First-principles data

## hydrogen-free a-SiOC containing 9 at.% carbon (Si₄₂C₁₀O₆₄ cell), one NO molecule, at one cell's bottleneck, in a ring of 8 Si, 1 C and 7 O atoms, centred 2.29 Å from the nearest atom of the undisturbed glass, closest contact O to O 2.50 Å, at the transition state
r2SCAN+rVV10 results
remark: the glass is a bond-switching model; the search can miss sites where the gas takes an electron or reacts; the barrier is only a lower bound for its path
total Bader charge of the molecule: -0.02 e
on-molecule spin as a fraction of the free-molecule spin (S/S_free): 0.96
length of the intramolecular bond (r_intra): 1.163 Å
largest shift in position of a host atom: 0.26 Å
strain energy stored in the glass: 0.19 eV

## bixbyite diindium trioxide (Ia-3), F-vacancy pair (F_O–v_In), In site in a shell of 6 O, mean radius 2.19 Å, charge states +1 and 0 with net moments of 1 μB and 0 μB respectively
r2SCAN + one-dimensional multiphonon theory with HSE06 coupling results
remark: one charge is never the lowest (negative U); a lower electronic state was found; the host also self-traps holes; from an extrapolated curve; such values missed their lab check badly, and real capture can be far faster
direct nonradiative multiphonon hole capture cross section at T = 300 K, initial charge state 0: 7.9e-15 cm²

## amorphous In-Ga-Zn oxide (In:Ga:Zn = 1:4:1), O atom (neighbours Zn at 1.85 Å (which has 4 O), Ga at 2.07 Å (4 O), In at 2.12 Å (5 O), In at 2.13 Å (6 O); 2.95 Å from the defect) at an O vacancy (charge +1; the missing O was bonded to 3 Ga; nearest metals Ga at 1.8 Å, Ga at 2.1 Å, Ga at 3.0 Å, Zn at 3.1 Å and Ga at 3.5 Å)
LAK on r2SCAN geometries results
remark: not checked against measurements; a learned potential made the glass; this form is never the stable one in HSE06
isotropic ¹⁷O hyperfine constant a_iso: -65.6 MHz
principal ¹⁷O HFCC (smallest in magnitude): -59.0 MHz
intermediate-magnitude ¹⁷O A-tensor principal component: -59.2 MHz
largest-magnitude ¹⁷O A-tensor principal component: -78.4 MHz

## indium gallium oxide (amorphous, 1 In per 2 Ga), In atom (bonded to 5 O; 3.97 Å from the defect) at an O vacancy (charge 0; the missing O was bonded to 1 In and 2 Ga; nearest metals Ga at 1.5 Å, In at 1.5 Å, Ga at 2.5 Å, Ga at 3.3 Å and In at 3.4 Å)
HSE06 on r2SCAN geometries results
remark: such values missed their lab check, which had only other elements; a learned potential made the glass
C_Q (e²qQ/h) of ¹¹⁵In: -95 MHz

## polar o-phase (Pca21) ZrO₂ containing uncompensated O vacancies at a site concentration of 1.56%, epitaxially matched to polar-phase (001) at +2% in-plane biaxial strain, oriented to minimize its own energy, Zr₃₂O₆₃ cell
HSE06 on r2SCAN+rVV10 geometries results
remark: not checked against measurements
highest occupied level relative to that of the polar Pca2_1 film, aligned at the anions: -0.03 eV
conduction band edge relative to that of the polar Pca21 film, with levels aligned at the anions: -0.02 eV

## hexagonal La₂O₃, clean (0001) surface, ordered monolayer of the sulfonic acid C18H38O3S (R-SO3H → RSO3* + H*, R = octadecyl, H* on a surface anion)
BEEF-vdW on rev-vdW-DF2 geometries results
remark: not checked against measurements; a small difference, which magnifies errors; at one density or more, includes a rearrangement of the surface
reaction energy ΔEr per molecule inserted into the monolayer (from 2.99 to 3.74 molecules/nm², negative if downhill): -3.7 eV
reaction energy ΔEr per molecule inserted into the monolayer (from 3.74 to 4.99 molecules/nm², negative if downhill): 3.6 eV

## aqueous conversion of [TiO(C2H3O2)2(OH)2]²⁻ (distorted octahedral, singlet, ligand bound by 3 carboxyl O) to [TiO(C2H3O2)2(OH)2]²⁻ (square pyramidal, singlet, ligand bound by 2 carboxyl O), ligand, in any protonation state: acetate
LC-ωPBE-D3(BJ)/SMD//B3LYP-D4 with no outer waters results
remark: not checked against measurements
ΔG⦵ at 25 °C: 1.1 kJ/mol

## indium gallium oxide (amorphous, 1 In per 5 Ga), Ga atom (bonded to 4 O at 1.78 to 1.88 Å), defect-free, melt-quenched sample 6
r²SCAN results
remark: such values missed their lab check; a learned potential made the glass
nuclear quadrupole coupling constant C_Q of ⁷¹Ga: -16.0 MHz
quadrupole asymmetry parameter η: 0.46

## monoclinic hafnium(IV) oxide (P2₁/c), N-Ta pair (N_O–Ta_Hf), O site in a shell of 4 Hf, mean radius 2.20 Å, charge states -1 and -2 with net moments of 1 μB and 2 μB respectively
r²SCAN results
remark: the pair isn't bound at some charges; one charge would lose its carrier to a band; this method missed its lab check
(1-/2-) charge transition level above the VBM: 4.68 eV
(1-/2-) charge transition level below the CBM: -0.09 eV

## W-for-Mo substitution at the (211) twin boundary in C11b MoSi₂, area per solute atom of 0.85 nm²
GGA-PBEsol results
remark: not checked against measurements
E_seg,min (from a substitutional site in bulk MoSi₂, negative if bound): -0.01 eV

## Ge cluster model GeH₂(GeH₃)-GeH₃ undergoing Ge-Ge oxidation by HO₂⁻ in water, with 1 more explicit water and 1 M etchant, oxidation in one step
ωB97M-V/SMD//B3LYP-D4 results
remark: this method missed its lab check; with so few waters the barrier may be far off; ωB97M-V's barriers for Ge and SiGe are far above those from measured etch rates
gas-phase ΔEel part of the activation Gibbs energy at 25 °C: -58.8 kJ/mol
ΔΔG‡_solv (continuum model, 25 °C): 123.9 kJ/mol
contribution of the zero-point energy change to the free energy of activation at 25 °C: 1.6 kJ/mol
thermal enthalpy component of the free energy barrier at 25 °C: 1.7 kJ/mol
entropy term (-TΔS) of the free energy barrier at 25 °C: 44.5 kJ/mol

## gallium zinc oxide (amorphous, 5 Ga per 1 Zn), Ga atom (with a share of the trapped electrons; neighbours O at 1.87, 1.89 and 1.95 Å; nearest metal Ga at 2.39 Å; 4.68 Å from the defect) at interstitial H (charge -1; as a hydroxyl; nearest metals Ga at 2.4 Å, Zn at 2.5 Å, Zn at 2.5 Å, Ga at 2.6 Å and Ga at 2.7 Å)
r2SCAN ΔSCF results
remark: not checked against measurements; a learned potential made the glass; metals trap two of the electrons; includes a lasting rearrangement of the glass; without the cell's charged background, about 0.2 eV higher per unit of positive charge
XPS chemical shift ΔEb of the Ga 2p level relative to its mean in the defect-free film: -0.23 eV

## α-Al2O3 (R-3c), Zn on Al's site next to interstitial H, charge +1, spin 1/2, about C1 symmetry, nucleus: Al with 6 O at 1.84 to 1.95 Å, 1.93 Å from the atom with the most spin
PBEsol on HSE06 geometries results
remark: the isotropic part lacks core polarization
isotropic component of the aluminum-27 hyperfine interaction: -11.8 MHz
axial part b of the aluminum-27 hyperfine interaction (A∥ = A_iso + 2b): 0.63 MHz

## rutile tin(IV) oxide (P4₂/mnm), Ga-Ta pair (Ga_Sn–Ta_Sn), charge +1, spin 1/2, about Cs symmetry, nucleus: Sn with 6 O at 2.06 to 2.07 Å, 4.66 Å from the atom with the most spin
r2SCAN on HSE06 geometries results
∫(ρ↑ − ρ↓) dV over the atom's Voronoi cell: -0.001 electrons

## the reaction Co(acac)3* + O* → Co(CH3C(O)CHC(CH2)O)(acac)2* + OH* on Co(0001), acac: acetylacetonate
r2SCAN+rVV10//rev-vdW-DF2 results
remark: the same calculation in rev-vdW-DF2 missed its lab check; its magnetic state may differ from rev-vdW-DF2's; the barrier may be far too high, as the path may not begin at the reactant's lowest pose; only an estimate, as no saddle converged
Ea relative to separately adsorbed reactants: 0.87 eV

## α-gallium sesquioxide, Re substitutional on Ga
HSE06 results
remark: spin-orbit coupling matters here, and is left out; less sure for a partly filled d or f shell; the host's gap may be too narrow
(4+/3+) charge transition level above the VBM: 1.31 eV
(4+/3+) charge transition level below the CBM: 3.32 eV
(3+/2+) charge transition level above the VBM: 1.74 eV
(3+/2+) charge transition level below the CBM: 2.89 eV
(2+/1+) charge transition level above the VBM: 2.23 eV
(2+/1+) charge transition level below the CBM: 2.41 eV

## wurtzite Zn0.67Mg0.33O with Al on 8.33% of the cation sites and compensating vacancies on 4.17% of the cation sites, stress-free, one quasi-random Zn26Mg16Al4O48 cell, uniform polarization reversal through the layered hexagonal structure
LDA results
remark: not checked against measurements
polarisation switching barrier: 30.1 meV per formula unit
energy of the switched state relative to the initial state, with the dopant sites unchanged: 16.1 meV per formula unit

## reaction Rh(MeCp)(chd)* → Rh(MeCp)* + chd* on Rh(111) precovered with 7.6 CO per nm², 1.57 nm² cell, chd: 1,3-cyclohexadiene
harmonic transition-state theory on r2SCAN+rVV10//rev-vdW-DF2 results
remark: the same calculation in rev-vdW-DF2 missed its lab check on clean surfaces' barriers; the barrier may be too high, as the path starts above the reactants' lowest state; any barrier to entering the layer is left out; the slab's lower magnetic state isn't used; may be too fast, as any rise to the separated fragments isn't counted
base-10 logarithm of the reaction probability per incident gas molecule at 300 °C, if not blocked by the layer: 0.0

## gaseous InH(NEtMe), name: (ethylmethylamido)hydridoindium
binary-encounter-Bethe (BEB) theory on G0W0 levels//ωB97X-D3(BJ) results
remark: not checked against measurements
kiz (Maxwellian, Te = 2 eV): 9.3e-16 m³/s
kiz (Maxwellian, Te = 3 eV): 5.4e-15 m³/s
kiz (Maxwellian, Te = 5 eV): 2.8e-14 m³/s
kiz (Maxwellian, Te = 10 eV): 1.3e-13 m³/s

## tetragonal zirconium(IV) silicate (I4₁/amd), F-vacancy pair (F_O–v_O), charge -1, atom: O with 1 Si at 1.60 Å and 2 Zr at 2.04 to 2.70 Å, 4.2 Å from the defect
HSE06 ΔSCF on r2SCAN geometries results
remark: such values missed their lab check
O 1s core-level shift relative to the perfect crystal: -0.93 eV

## Hf(CH3)2(NH3)Cp2 adsorbed on Hf/N-terminated HfN(100)
rev-vdW-DF2 results
remark: this method missed its lab check; an adsorbate's ring lies on the surface, and has nearly left its metal
reaction energy to form it from solid hafnium and gaseous CH₄, NH₃ and H₂: 8.23 eV

## reaction SiH3N(CH3)2* → N(CH3)2* + SiH3* on Ru/Si-terminated CsCl-type RuSi(110) precovered with 4.1 N(CH3)2 per nm², in-plane cell area 0.97 nm²
RPBE//rev-vdW-DF2 results
remark: the saddle has no imaginary mode on a rigid slab; the surface itself rearranges; the layer rearranges into a higher form than its reference, and a lower one may exist; further bonds break past the saddle
Ea,app (from the gas-phase reactant): 3.00 eV
ETS(covered) − ETS(clean), both relative to the gas phase: 2.77 eV

## wurtzite GaN (P63mc), Li on Ga's site next to Sc on Ga's site, charge 0, spin 1, about Cs symmetry, nucleus: N with 3 Ga at 1.94 to 1.96 Å and 1 Li at 2.22 Å, with the most spin, mean of 2 alike
HSE06 results
isotropic hyperfine parameter A_iso of ¹⁴N: 13.1 MHz
dipolar hyperfine coupling T of ¹⁴N (A∥ = A_iso + 2T): 17.6 MHz
e²Qq/h (¹⁴N): 4.24 MHz
η: 0.02
∫(ρ↑ − ρ↓) dV over the atom's Voronoi cell: 0.755 electrons
spin-up minus spin-down s occupation in the atom's PAW sphere: 0.019 electrons

## first transition state in the aqueous cleavage of the Si-B bond of SiF3-BH3⁻ (a cluster model of boron-doped silicon) by F⁻, 3 further explicit waters, etchant at 1 mol/L, associative path; at this point: Si-O forms and H transfer
ωB97M-V/SMD//B3LYP-D4 results
remark: continuum solvation is poor at so high a charge
Wiberg bond order between the central Si and the leaving B: 0.97
charge of the central Si in Knizia's intrinsic atomic orbital scheme: 1.69 e
IAO charge q(B) of the leaving atom: -0.83 e
WBI(Si–O, forming): 0.35

## non-crystalline In–Ga–Zn oxide with [In]:[Ga]:[Zn] = 2:1:3, O atom (bonded to 2 In and 2 Zn at 2.06 to 2.17 Å), defect-free, melt-quenched sample 7
HSE06 on r2SCAN geometries results
remark: such values missed their lab check; a learned potential made the glass
¹⁷O quadrupole coupling constant (C_Q): 3.61 MHz

## Rh_6 on fully CH₃-terminated Si(111) (one CH₃ on each top Si atom), most stable structure located, not reacted with the substrate
HSE06+D3(BJ)//r2SCAN+rVV10 results
remark: the same calculation in r2SCAN+rVV10 missed its lab check; an atom lies within the surface; the lowest form lies wholly beneath the top layer; the flat form isn't level
binding energy per atom relative to free atoms (positive = bound): 5.31 eV
energy cost of dividing into two surface-bound clusters with 4 and 2 atoms: 1.53 eV

## initial complex formed between Hf(CH₃O)₂Cl₂ and CH₃OH in the gas phase before protolytic cleavage to Hf(CH₃O)₃Cl and HCl, S = 0
ωB97X-D3(BJ) results
scissile Hf–Cl bond distance: 2.42 Å
bond order (Mayer) of the Hf–Cl bond broken on going from reactants to products: 0.88
scissile H–O bond distance: 0.97 Å
bond order (Mayer) of the H–O bond broken on going from reactants to products: 0.93
Hf–O distance (bond formed in the reaction): 2.32 Å
hafnium-oxygen bond order from Mayer analysis for the bond that the reaction forms: 0.31

## amorphous In-Zn oxide (In:Zn = 1:2), Zn atom (with a share of the trapped electrons; neighbours O at 1.94, 2.03 and 2.03 Å; nearest metal Zn at 2.47 Å; 1.72 Å from the defect) at an O vacancy (charge 0; the missing O was bonded to 5 Zn; nearest metals Zn at 1.7 Å, Zn at 1.8 Å, Zn at 2.0 Å, Zn at 2.1 Å and Zn at 2.5 Å)
HSE06 ΔSCF on r2SCAN geometries results
remark: not checked against measurements; a learned potential made the glass; it may ionize in a larger cell
XPS chemical shift ΔEb of the Zn 2p level relative to its mean in the defect-free film: -0.18 eV

## isolated Rh atom adsorbed at the B-type ledge of Au(111) (triangular microfacet geometry)
transition-state theory on RPBE with r2SCAN+rVV10's prefactor results
remark: the same calculation in r2SCAN+rVV10 missed its lab check on barriers; the adatom is metastable, as it's lower once it enters or rearranges the surface; functionals disagree on its spin; only a scale, as the barrier is under 3 kT
per-path rate constant for adatom hopping on the terrace at 400 °C: 1.3e+11 s⁻¹

## Si–O bond cleavage in SiH(OSiH₃)₂–OSiH₃ (HSQ cluster model) by HF₂⁻ in aqueous solution, plus 3 explicit H2O, etchant conc. 1 M, proceeding associatively on a path other than the lowest found
ωB97M-V/C-PCM//B3LYP-D4 results
remark: this method missed its lab check; rough, as a constrained structure stands in for a saddle
Δ‡G at 25 °C (greatest increase from the reactants or any preceding local minimum): 62.4 kJ/mol

## Se replacing a dangling-bond N atom whose three back-bonds go to Ga, near the Al₂O₃/GaN(0001) interface, d = 1.2 Å into GaN, interface 2: N-polar GaN(000-1)/Al₂O₃
r²SCAN results
remark: one site in one model; not checked against measurements
passivation reaction energy (negative if exothermic) exchanging atoms with trigonal Se and N2 molecules (Fermi level at mid-gap of GaN): -1.00 eV

## ordered Hf₀.₅Zr₀.₅O₂ (Pc), Sr-H pair (Sr_Hf–Hᵢ), defect with net charge -3 in the polar orthorhombic polymorph, (001) planes occupied alternately by hafnium and zirconium
r²SCAN results
remark: such values missed their lab check
O 1s XPS binding energy shift from the pristine host (initial-state approximation, one atom 2.0 Å away from the defect center): -0.62 eV
O 1s XPS binding energy shift from the pristine host (initial-state approximation, one atom 2.2 Å away from the defect center): -0.78 eV
initial-state ΔEB(O 1s), defective minus perfect crystal, for a single atom 2.5 Å from the defect centre (lower signed value of 2 site types there): -0.78 eV
initial-state ΔEB(O 1s) w.r.t. perfect crystal (one atom at r = 2.5 Å from defect center, higher-valued of 2 site types at this r): -0.18 eV
O 1s XPS binding energy shift from the pristine host (initial-state approximation, one atom 2.9 Å away from the defect center): -0.79 eV
O 1s XPS binding energy shift from the pristine host (initial-state approximation, one atom 3.1 Å away from the defect center): -0.27 eV